Computed values

At the r2SCAN+U+rVV10 level, NiSeO2 (C2) shows a V/N of 15 Å^3/atom. According to DFT-r2SCAN, TiFe4Al (No. 216) has a mean net atomic charge of Ti from Bader analysis of 1.31 e, a mean net atomic charge of Fe from Bader analysis of -0.58 e and a mean net atomic charge of Al from Bader analysis of 1.02 e. According to DFT-r2SCAN, ordered Hf3In0.75Al0.25 (No. 123) has a real part of the dielectric constant at a wavelength of 633 nm of -8.5 and an imaginary part of the dielectric function at 633 nm of 25. At the DFT-r2SCAN level, ZrCuGa (P-6m2) shows an elastic shear modulus of 84.7 GPa, a tensile modulus of 209 GPa, a Poisson's ratio of 0.23, a density ρ of 7.53 g cm⁻³, a bulk modulus of 131 GPa and an elastic anisotropy (universal index) of 0.12. At the r2SCAN shifted to the HSE06 gap level, KNaYF5 (C2/c) shows a refractive index for 589 nm light polarised parallel to the c-axis of 1.36, a n (E ∥ b, λ = 589 nm) of 1.37 and a refractive index n at 589 nm for polarisation normal to (100) of 1.38. According to DFT-r2SCAN, Pt3Cu2In (No. 65) has a nearest-neighbour Pt–Cu distance of 2.60 Å and a nearest-neighbour Pt–In distance of 2.72 Å. At the r2SCAN+U+rVV10 level, Fr2LiCrCl6 (P-3m1) shows a V/N of 27 Å^3/atom. According to DFT-r2SCAN, Sr2CaPd4Sb3 (No. 115) has a V/N of 24 Å^3/atom. According to DFT-r2SCAN, BiZrS2 (No. 15) has an absorption cross section per unit volume of a small sphere in water from 400 to 700 nm of 24 μm²/μm³ and an absorption cross section per unit volume of a small sphere in water from 700 to 1350 nm of 11 μm²/μm³. According to DFT-r2SCAN, CaCu4S3 (No. 63) has a mean net atomic charge of Ca from Bader analysis of 1.54 e, a mean net atomic charge of Cu from Bader analysis of 0.40 e and a mean net atomic charge of S from Bader analysis of -1.05 e. At the r2SCAN+U+rVV10 level, RbAgMoCl6 (No. 149) shows a N_v at 300 K of 1.8e+20 cm^-3, an energy separation to the next valence band of the same spin of 0.00 eV and an energy distance to the opposite-spin VBM of 0.20 eV. According to r2SCAN+rVV10, NaReCl6 (No. 12) has a magnitude of the Re spin magnetic moment with spin-orbit coupling of 1.14 μ_B. At the DFT-r2SCAN level, Mg3NbPd12 (No. 123) shows a V/N of 15 Å^3/atom. At the r2SCAN shifted to the HSE06 gap level, RbDy2CuS4 (No. 63) (remark: 4f levels left out) shows a calculated absorption threshold measured from the band-gap energy of 0.58 eV, a threshold energy for direct absorption of 10 per micrometer of 3.71 eV, an α_dir(589 nm) of 0.00 per μm and a limiting efficiency of a 0.5-micrometre-thick solar cell based on the direct absorption spectrum of 9.8 %. At the DFT-r2SCAN level, La2Au3Sb (No. 69) shows an EFG tensor eigenvalue V_zz for Sb of -14.9 ×10²¹ V/m², an asymmetry parameter η of the Sb EFG tensor of 0.01, an unsigned quadrupole coupling constant (QCC) of Sb of 196 MHz and a highest Sb NQR frequency of 58.7 MHz. At the DFT-r2SCAN level, Hf4TiIn3 (No. 123) shows a density of states at the Fermi level of 0.90 per eV per atom.